r2SCAN+rVV10 run on amorphous Si50K30B20 oxide (remark: a learned potential made the glass; the cells have voids) finished: harmonic lattice specific heat C_V at 500 K = 0.956 J/(g K), harmonic lattice specific heat C_V at 600 K = 1.01 J/(g K)
r²SCAN run on amorphous Si35Al34Na31 oxide (remark: a learned potential made the glass) finished: static dielectric constant = 6.305
r²SCAN run on amorphous Ta71Hf21Nb8 oxide (remark: a learned potential made the glass) finished: static dielectric constant = 19.216
r2SCAN+rVV10 run on Sn–In–Mg–O glass (21.5 at.% Sn, 8.9 at.% In, 6.7 at.% Mg and 63 at.% O) (remark: a learned potential made the glass) finished: 300 K min. thermal conductivity (Cahill-Pohl) = 0.99 W/m·K, high-temperature limit of the Cahill-Pohl minimum thermal conductivity = 1.1 W/m·K, compressional wave velocity = 5.41 km s⁻¹, shear-wave velocity V_S = 2.76 km s⁻¹
r2SCAN+rVV10 run on amorphous Zn46In26Si15Ga13 oxide (remark: a learned potential made the glass; this method failed its lab check; its conductivities tend to be low) finished: k_AF (T = 600 K) = 0.789 W/m·K
r2SCAN+rVV10 run on Ge₀.₁₆Si₀.₁₃As₀.₂₉Te₀.₄₂ glass (remark: a learned potential made the glass) finished: mean Born effective charge of arsenic = -0.15 e, mean Born effective charge of germanium = 1.76 e, mean Born effective charge of silicon = 1.73 e, mean Born effective charge of tellurium = -1.12 e
HSE run on Al–O glass (40 at.% Al and 60 at.% O), C interstitial, avg. over sites (remark: this method failed its lab check; a learned potential made the glass) finished: (2+/0) thermodynamic transition level above the valence band edge = 3.33 eV, (2+/0) thermodynamic transition level below the conduction band edge = 2.13 eV, (1-/3-) thermodynamic transition level above the valence band edge = 4.40 eV, (1-/3-) thermodynamic transition level below the conduction band edge = 1.06 eV, (0/3-) thermodynamic transition level above the valence band edge = 4.25 eV, (0/3-) thermodynamic transition level below the conduction band edge = 1.21 eV
HSE run on hydrogenated amorphous silicon, with 10% H, electrons trapped by the film itself (remark: this method missed its lab check in oxides; a learned potential made the glass) finished: 1σ site-to-site variation in the vertical trap level above E_V, charge state change -1 to 0 = 0.49 eV